Computed values

Within HSE06, Ba2N2Zn (I4/mmm, tetragonal) (temperature: 300) is found to have a HSE06 BTE lattice thermal conductivity κL in the best-conducting direction at 300 K of 2.65 W/(m K), an isotopically pure mean κL at 300 K (HSE06, BTE) of 2.43 W/(m K), a τ_4ph⁻¹/τ_tot⁻¹ for heat-carrying phonons at T = 300 K (HSE06, Boltzmann equation) of 19.6 %, a κ-weighted median phonon MFP (HSE06, BTE, 300 K) of 5.6 nm, a κ_lat (a axis, 300 K, HSE06 BTE) of 2.29 W/(m K) and a κL along b at 300 K (BTE, HSE06) of 2.29 W/(m K). Within r2SCAN, AlGaTe4Zn (I-4, tetragonal) is found to have a mean atomic volume of 30.9 Å³/atom.